Q: What does DD-r2SCANH with spin-orbit coupling give for hexagonal CsYS2 [P6_3/mmc]?
A: The excess of the least direct gap over the band gap by DD-r2SCANH is 0.67 eV.

Q: What does DD-r2SCANH with spin-orbit coupling give for monoclinic ThTi2O6 [C2/m]?
A: The excess of the least direct gap over the band gap by DD-r2SCANH is 0.23 eV.

Q: What does DD-r2SCANH with spin-orbit coupling give for triclinic MoNCl3 [P-1]?
A: The excess of the least direct gap over the band gap by DD-r2SCANH is 0.02 eV.

Task: estimate the DD-r2SCANH result for orthorhombic AlP3O9 [Pnma].
Answer: excess of the least direct gap over the band gap by DD-r2SCANH 0.10 eV